Calculated properties

With r2SCAN+rVV10, we obtain for Hf2SnS6 in C2/m an average nearest-neighbor distance around Hf (CN = 6) of 2.549 Å. With r2SCAN, we obtain for Hf2TiTe3H6 in Cm an average nearest-neighbor distance around Hf (CN = 6) of 2.112 Å and an average nearest-neighbor distance around Ti (CN = 6) of 2.101 Å. Calculations on HfZrTiS2Se4 in Cm with r2SCAN+D3(BJ) yield an average nearest-neighbor distance around Hf (CN = 6) of 2.595 Å and an average nearest-neighbor distance around Zr (CN = 6) of 2.615 Å. Calculations on Sr4HfPbO8 in P2/m with HSE06 yield an average nearest-neighbor distance around Hf (CN = 6) of 2.140 Å and an average nearest-neighbor distance around Pb (CN = 6) of 2.204 Å. Calculations on Na2HfZr3N6 in Cm with r2SCAN yield an average nearest-neighbor distance around Hf (CN = 6) of 2.234 Å and an average nearest-neighbor distance around Zr (CN = 6) of 2.249 Å. With r2SCAN+D3(BJ), we obtain for HfTiSn2S4Se4 in P1 an average nearest-neighbor distance around Hf (CN = 6) of 2.613 Å. With r2SCAN, we obtain for Y4HfZrP6 in Cmmm an average nearest-neighbor distance around Hf (CN = 6) of 2.725 Å.